Computed values

| Compound | Case | Functional | Remark | Result |
|---|---|---|---|---|
| CH3C(C)CH2_ads → CH2CC_ads + CH3_ads on Mo2N(001) (β phase, Mo/N surface termination) | - | harmonic transition-state theory on optB88-vdW//rev-vdW-DF2 | the same calculation in rev-vdW-DF2 missed its lab check on barriers | log10(k_f/s⁻¹) at 200 °C 3.3; log10(k_f/s⁻¹) at 300 °C 5.1; log10(k_f/s⁻¹) at 400 °C 6.3 |
| *AlBrI2 → *AlI2 + *Br on Al3Ta(110) (Al-terminated) | - | harmonic transition-state theory on optB88-vdW//rev-vdW-DF2 | the same calculation in rev-vdW-DF2 missed its lab check on barriers | log10(k_f/s⁻¹) at 200 °C 8.8; log10(k_f/s⁻¹) at 300 °C 9.4; log10(k_f/s⁻¹) at 400 °C 9.9; log10 of the reverse rate constant in s⁻¹ at 300 °C, per site at unit coverages 11.8; log10 of the reactive uptake coefficient per gas-surface collision at T = 300 °C 0.0 |
| CoCl* → Co* + Cl* step on the mixed Al–Co-terminated CoAl(110) slab | - | harmonic transition-state theory on optB88-vdW//rev-vdW-DF2 | the same calculation in rev-vdW-DF2 missed its lab check on barriers; the program warned about an electronic state | log10(k_f/s⁻¹) at 200 °C 7.2; log10(k_f/s⁻¹) at 300 °C 8.1; log10(k_f/s⁻¹) at 400 °C 8.7; log10 of the reverse rate constant in s⁻¹ at 300 °C, per site at unit coverages 8.9 |
| SiH3SiH2* dissociation to SiH3* + SiH2* on Mo5Si3(110)-Si | - | harmonic transition-state theory on rev-vdW-DF2 | this method missed its lab check on barriers | log10(k_f/s⁻¹) at 200 °C 7.5; log10(k_f/s⁻¹) at 300 °C 8.2; log10(k_f/s⁻¹) at 400 °C 8.6; log10 of the reverse rate constant in s⁻¹ at 300 °C, per site at unit coverages 3.1 |
| BH2F* → BH2* + F* on Mo(110) | - | harmonic transition-state theory on RPBE//rev-vdW-DF2 | - | log10(k_f/s⁻¹) at 200 °C 6.6; log10(k_f/s⁻¹) at 300 °C 7.7; log10(k_f/s⁻¹) at 400 °C 8.5; log10 of the reverse rate constant in s⁻¹ at 300 °C, per site at unit coverages 5.2; log10 of the reactive uptake coefficient per gas-surface collision at T = 300 °C 0.0 |
| reaction Co(EtCp)2* + O* → Co(cyclo[C(CHCH3)CHCHCHCH])(EtCp)* + OH* on Co(0001) | - | harmonic transition-state theory on RPBE//rev-vdW-DF2 | no saddle, and the path may rise further | log10 of the forward rate constant in s⁻¹ at 200 °C, per site at unit coverages 0.9; log10 of the forward rate constant in s⁻¹ at 300 °C, per site at unit coverages 3.0; log10 of the forward rate constant in s⁻¹ at 400 °C, per site at unit coverages 4.5; log10 of the reverse rate constant in s⁻¹ at 300 °C, per site at unit coverages 13.1 |
| CH3CO* → CH2CO* + H* on W(110) | - | harmonic transition-state theory on RPBE//rev-vdW-DF2 | - | log10(k_f/s⁻¹) at 200 °C 8.2; log10(k_f/s⁻¹) at 300 °C 8.9; log10(k_f/s⁻¹) at 400 °C 9.4; log10 of the reverse rate constant in s⁻¹ at 300 °C, per site at unit coverages 7.3 |
| the reaction Ti(N(CH3)2)3(Cp)* → Ti(CH3NCH2)(N(CH3)2)2(Cp)* + H* on Si-terminated TiSi(210) (axes b < c < a) | - | harmonic transition-state theory on optB88-vdW//rev-vdW-DF2 | the same calculation in rev-vdW-DF2 missed its lab check on barriers | log10(k_f/s⁻¹) at 200 °C 4.4; log10(k_f/s⁻¹) at 300 °C 5.8; log10(k_f/s⁻¹) at 400 °C 6.8; log10 of the reverse rate constant in s⁻¹ at 300 °C, per site at unit coverages 8.9; log10 of the reactive uptake coefficient per gas-surface collision at T = 300 °C -2.3 |
| the reaction Al(CH3CH(CH2)CH3)I* → Al(CH3CH(CH2)CH3)* + I* on Al/Sc-terminated Al3Sc(111) | - | harmonic transition-state theory on r2SCAN+rVV10//rev-vdW-DF2 | the same calculation in rev-vdW-DF2 missed its lab check on barriers | log10(k_f/s⁻¹) at 200 °C 12.0; log10(k_f/s⁻¹) at 300 °C 12.1; log10(k_f/s⁻¹) at 400 °C 12.2; log10 of the reverse rate constant in s⁻¹ at 300 °C, per site at unit coverages 10.7 |
| the reaction CCHCH2CHCCH2CH2CHO* + O* → CCHCH2CCCH2CH2CHO* + OH* on Ru(0001) | - | harmonic transition-state theory on rev-vdW-DF2 | this method missed its lab check on barriers | log10 of the forward rate constant in s⁻¹ at 200 °C, per site at unit coverages -0.5; log10 of the forward rate constant in s⁻¹ at 300 °C, per site at unit coverages 1.9; log10 of the forward rate constant in s⁻¹ at 400 °C, per site at unit coverages 3.6; log10 of the reverse rate constant in s⁻¹ at 300 °C, per site at unit coverages 1.8 |
| the reaction cyclo[C(CH2CH3)CH2CH2CH2CH2]* → cyclo[C(CH2CH3)CH2CH2CH2CH]* + H* on Ru/Si-terminated CsCl-type RuSi(110) | - | harmonic transition-state theory on optB88-vdW//rev-vdW-DF2 | the same calculation in rev-vdW-DF2 missed its lab check on barriers | log10(k_f/s⁻¹) at 200 °C 11.2; log10(k_f/s⁻¹) at 300 °C 11.7; log10(k_f/s⁻¹) at 400 °C 12.1; log10 of the reverse rate constant in s⁻¹ at 300 °C, per site at unit coverages 11.3 |
| the reaction Al(N(CH3)2)F2* → AlF2* + N(CH3)2* on Al-terminated γ-TiAl(110) | - | harmonic transition-state theory on rev-vdW-DF2 | this method missed its lab check on barriers | log10(k_f/s⁻¹) at 200 °C 3.3; log10(k_f/s⁻¹) at 300 °C 5.1; log10(k_f/s⁻¹) at 400 °C 6.3; log10 of the reverse rate constant in s⁻¹ at 300 °C, per site at unit coverages 8.8; log10 of the reactive uptake coefficient per gas-surface collision at T = 300 °C 0.0 |
| Al(Me-amd)(CH3)(ads) → Al(CH3)(ads) + Me-amd(ads) on IrAl(110) (Al/Ir-terminated) | Me-amd: N,N'-dimethylacetamidinate | harmonic transition-state theory on r2SCAN+rVV10//rev-vdW-DF2 | the same calculation in rev-vdW-DF2 missed its lab check on barriers; the saddle has no imaginary mode on a rigid slab | log10(k_f/s⁻¹) at 200 °C 10.1; log10(k_f/s⁻¹) at 300 °C 10.2; log10(k_f/s⁻¹) at 400 °C 10.4; log10 of the reverse rate constant in s⁻¹ at 300 °C, per site at unit coverages 8.8 |
| the reaction CH3CH(CH2)CH3* → CH3C(CH2)CH3* + H* on Al/Rh-terminated RhAl(110) | - | harmonic transition-state theory on optB88-vdW//rev-vdW-DF2 | the same calculation in rev-vdW-DF2 missed its lab check on barriers | log10(k_f/s⁻¹) at 200 °C 7.9; log10(k_f/s⁻¹) at 300 °C 8.7; log10(k_f/s⁻¹) at 400 °C 9.3; log10 of the reverse rate constant in s⁻¹ at 300 °C, per site at unit coverages 5.3 |
| transfer of SiH3 from adsorbed cyclo[CH(SiH3)CHCHCHCH] to the Si-terminated (112) face of tetragonal MoSi2 to leave adsorbed Cp | - | harmonic transition-state theory on RPBE//rev-vdW-DF2 | a much lower path may exist | log10(k_f/s⁻¹) at 200 °C -0.6; log10(k_f/s⁻¹) at 300 °C 1.9; log10(k_f/s⁻¹) at 400 °C 3.7; log10 of the reactive uptake coefficient per gas-surface collision at T = 300 °C -11.7 |
| the reaction Pt(CH3)2(Cp)* → Pt(CH3)(Cp)* + CH3* on Si-terminated PtSi(011) (axes b < a < c) | - | harmonic transition-state theory on RPBE//rev-vdW-DF2 | the barrier may be far too high, as the path may not begin at the reactant's lowest pose | log10(k_f/s⁻¹) at 200 °C 7.5; log10(k_f/s⁻¹) at 300 °C 8.6; log10(k_f/s⁻¹) at 400 °C 9.3 |
| the reaction CH3NH2* → CH3NH* + H* on Si-terminated tetragonal WSi2(112) | - | harmonic transition-state theory on r2SCAN+rVV10//rev-vdW-DF2 | the same calculation in rev-vdW-DF2 missed its lab check on barriers | log10(k_f/s⁻¹) at 200 °C 4.3; log10(k_f/s⁻¹) at 300 °C 5.8; log10(k_f/s⁻¹) at 400 °C 6.9; log10 of the reverse rate constant in s⁻¹ at 300 °C, per site at unit coverages -1.2; log10 of the reactive uptake coefficient per gas-surface collision at T = 300 °C 0.0 |
| the reaction cyclo[CCCH2CH2CH(O)CHCH2CH2]* → cyclo[CCCH2CH2CCH(O)CH2CH2]* + H* on Ir(211) | - | harmonic transition-state theory on rev-vdW-DF2 | this method missed its lab check on barriers | log10(k_f/s⁻¹) at 200 °C 5.7; log10(k_f/s⁻¹) at 300 °C 7.0; log10(k_f/s⁻¹) at 400 °C 7.9; log10 of the reverse rate constant in s⁻¹ at 300 °C, per site at unit coverages 4.9 |
| reaction Al(N(CH3)2)(acac)* → Al(acac)* + N(CH3)2* on Al-terminated θ-CuAl2(001) | acac: acetylacetonate | harmonic transition-state theory on RPBE//rev-vdW-DF2 | - | log10(k_f/s⁻¹) at 200 °C 0.7; log10(k_f/s⁻¹) at 300 °C 2.9; log10(k_f/s⁻¹) at 400 °C 4.4 |
| the reaction TaF2* → TaF* + F* on Si-terminated TaSi2(10-12) | - | harmonic transition-state theory on optB88-vdW//rev-vdW-DF2 | the same calculation in rev-vdW-DF2 missed its lab check on barriers | log10(k_f/s⁻¹) at 200 °C 10.4; log10(k_f/s⁻¹) at 300 °C 10.7; log10(k_f/s⁻¹) at 400 °C 10.9; log10 of the reverse rate constant in s⁻¹ at 300 °C, per site at unit coverages 9.9 |
| *SiBr2Cl → *SiBr2 + *Cl on Mo3Si(110) (Si-terminated) | - | harmonic transition-state theory on r2SCAN+rVV10//rev-vdW-DF2 | the same calculation in rev-vdW-DF2 missed its lab check on barriers | log10(k_f/s⁻¹) at 200 °C 7.5; log10(k_f/s⁻¹) at 300 °C 8.4; log10(k_f/s⁻¹) at 400 °C 9.1; log10 of the reverse rate constant in s⁻¹ at 300 °C, per site at unit coverages 9.9 |
| reaction Ti(cyclo[CCHCHCHCH])(Cp)* → Ti(Cp)* + cyclo[CCHCHCHCH]* on Al-terminated Al3Ti(110) | - | harmonic transition-state theory on rev-vdW-DF2 | this method missed its lab check on barriers | log10(k_f/s⁻¹) at 200 °C 7.2; log10(k_f/s⁻¹) at 300 °C 8.3; log10(k_f/s⁻¹) at 400 °C 9.0; log10 of the reverse rate constant in s⁻¹ at 300 °C, per site at unit coverages 10.8 |
| reaction Rh(acac)(CO)2* → Rh(acac)(CO)* + CO* on Rh(111) precovered with 5.1 O per nm² | 1.57 nm² cell, acac: acetylacetonate | harmonic transition-state theory on rev-vdW-DF2 | this method missed its lab check on clean surfaces' barriers; may be too fast, as any rise to the separated fragments isn't counted | log10(k_f/s⁻¹) at 200 °C 8.1; log10(k_f/s⁻¹) at 300 °C 9.0; log10(k_f/s⁻¹) at 400 °C 9.6; log10 of the probability of reaction per impinging gas molecule at 300 °C, provided the layer does not block it 0.0 |
| SiI3CH2CHCH2* dissociation to CH2CHCH2* + SiI3* on CoSi2(111)-Si | - | harmonic transition-state theory on optB88-vdW//rev-vdW-DF2 | the same calculation in rev-vdW-DF2 missed its lab check on barriers | log10(k_f/s⁻¹) at 200 °C 2.0; log10(k_f/s⁻¹) at 300 °C 4.1; log10(k_f/s⁻¹) at 400 °C 5.6; log10 of the reverse rate constant in s⁻¹ at 300 °C, per site at unit coverages -3.6; log10 of the reactive uptake coefficient per gas-surface collision at T = 300 °C -8.3 |
| N(CH3)2(ads) → CH3NCH2(ads) + H(ads) on Si-terminated RhSi(011) (MnP type, axes b < a < c) | - | harmonic transition-state theory on optB88-vdW//rev-vdW-DF2 | the same calculation in rev-vdW-DF2 missed its lab check on barriers | log10(k_f/s⁻¹) at 200 °C 4.6; log10(k_f/s⁻¹) at 300 °C 5.9; log10(k_f/s⁻¹) at 400 °C 6.9; log10 of the reverse rate constant in s⁻¹ at 300 °C, per site at unit coverages 10.1 |
| the reaction SiH3SiH2* → SiH3* + SiH2* on Sc/Si-terminated ScSi(010) (axes c < a < b) | - | harmonic transition-state theory on RPBE//rev-vdW-DF2 | - | log10(k_f/s⁻¹) at 200 °C 4.2; log10(k_f/s⁻¹) at 300 °C 5.6; log10(k_f/s⁻¹) at 400 °C 6.6 |
| reaction cyclo[CH(SiCl3)CHCHCHCH]* → cyclo[CH(SiCl2)CHCHCHCH]* + Cl* on Si-terminated C49-TiSi2(021) (axes a < c < b) | - | harmonic transition-state theory on RPBE//rev-vdW-DF2 | DFT didn't follow the whole path; the reactant is unbound in this method, so this means little | log10(k_f/s⁻¹) at 200 °C -2.5; log10(k_f/s⁻¹) at 300 °C -0.1; log10(k_f/s⁻¹) at 400 °C 1.5 |
| CH3CCCCH3* dissociation to CH3CC* + CH3C* on RuAl(100)-Al | - | harmonic transition-state theory on rev-vdW-DF2 | this method missed its lab check on barriers; the saddle has no imaginary mode on a rigid slab | log10(k_f/s⁻¹) at 200 °C -0.9; log10(k_f/s⁻¹) at 300 °C 1.5; log10(k_f/s⁻¹) at 400 °C 3.1; log10 of the reverse rate constant in s⁻¹ at 300 °C, per site at unit coverages 10.8 |
| bond-breaking step that turns adsorbed CH3C(C)CH3 into adsorbed CH3C(C)CH2 plus hydrogen adatom on Al/Ni-terminated NiAl(110) | - | harmonic transition-state theory on optB88-vdW//rev-vdW-DF2 | the same calculation in rev-vdW-DF2 missed its lab check on barriers; the surface itself rearranges | log10(k_f/s⁻¹) at 200 °C -0.6; log10(k_f/s⁻¹) at 300 °C 1.5; log10(k_f/s⁻¹) at 400 °C 2.9; log10 of the reverse rate constant in s⁻¹ at 300 °C, per site at unit coverages 6.8 |
| CH3NH2_ad → CH2NH2_ad + H_ad on IrSi (011) (Si-terminated, axes b < a < c) | - | harmonic transition-state theory on optB88-vdW//rev-vdW-DF2 | the same calculation in rev-vdW-DF2 missed its lab check on barriers | log10(k_f/s⁻¹) at 200 °C -3.6; log10(k_f/s⁻¹) at 300 °C -0.9; log10(k_f/s⁻¹) at 400 °C 1.0; log10 of the reverse rate constant in s⁻¹ at 300 °C, per site at unit coverages 3.6; log10 of the reactive uptake coefficient per gas-surface collision at T = 300 °C -5.0 |
| reaction Ti(CH3CH(CH3)O)4(NH)* + H* → Ti(CH3CH(CH3)O)3(NH)* + CH3CH(CH3)OH* on N/Ti-terminated TiN(100) | - | harmonic transition-state theory on r2SCAN+rVV10//rev-vdW-DF2 | the same calculation in rev-vdW-DF2 missed its lab check on barriers; the saddle is only one stage's, and another may be higher; DFT didn't follow the whole path | log10 of the forward rate constant in s⁻¹ at 200 °C, per site at unit coverages -0.7; log10 of the forward rate constant in s⁻¹ at 300 °C, per site at unit coverages 1.7; log10 of the forward rate constant in s⁻¹ at 400 °C, per site at unit coverages 3.4; log10 of the reverse rate constant in s⁻¹ at 300 °C, per site at unit coverages 6.7 |